According to HSE06-D3(BJ)//r2SCAN+rVV10, the reaction [C4H9S]* + LaCp3 → C5H5* + [C4H9S]La(C5H5)2* (LaCp3 = tris(cyclopentadienyl)lanthanum) at a full inhibitor layer of butanethiol (bound by BuSH + OH* → C4H9S* + H2O; 3.3 per nm²) on amorphous HfO2 with 6.7 OH per nm² (1.19 nm² cell) (remark: not checked against measurements; in the adsorbed product the ligand only bridges to the surface; one patch of a glass that a learned potential made) has a reaction energy before product desorption, relative to the separated reactants of -0.52 eV.